Calculated properties

In experiments on Bi (rhombohedral, R-3m), the work function is 4.4 eV (photoelectric). Within r2SCAN meta-GGA, a (11-20) slab of Bi [No. 166] (A7 structure, 15.9 Å slab, relaxed in the 1×1 cell, cut between atomic planes 2.27 Å apart) (remark: may depend on the slab's thickness) is found to have a work function of 4.3 eV.
Within RPBE, the (Cᵢ + Vac_V) complex in VSi₂ [No. 180] (in a hole beside the vacant site) (remark: not checked against measurements) is found to have a formation energy relative to that of off-center C on V's site of -0.67 eV, a formation energy relative to that of C's most stable site (extreme V-rich limit, where a native defect costs no energy) of 2.81 eV, a formation energy relative to that of C's most stable site (extreme Si-rich limit, where a native defect costs no energy) of 0.00 eV and a formation energy relative to that of C's most stable site (chemical potentials midway between their two extremes) of 0.78 eV.